compound & space group & case & method & largest eigenvalue of the κ$_l$ tensor at 300 K (Peierls–Boltzmann equation, DFT-PBEsol) [W m⁻¹ K⁻¹] & average lattice thermal conductivity of the isotopically pure crystal at 300 K (BTE, PBEsol) [W m⁻¹ K⁻¹] & relative contribution of four-phonon processes to the scattering of heat-carrying modes at 300 K, from the Boltzmann transport equation with the PBEsol functional [%] & MFP above which phonons contribute half of κ$_L$ at 300 K from the Boltzmann transport equation with PBEsol [nm] & phonon thermal conductivity in the a direction at 300 K from the BTE with PBEsol force constants [W m⁻¹ K⁻¹] & BTE-calculated LTC parallel to the b axis at 300 K using the PBEsol functional [W m⁻¹ K⁻¹] \\
\hline
MgCdSn2P4 & I-4 & temperature: 300 & GGA-PBEsol & 12.78 & 13.37 & 16.4 & 288.6 & 12.78 & 12.78 \\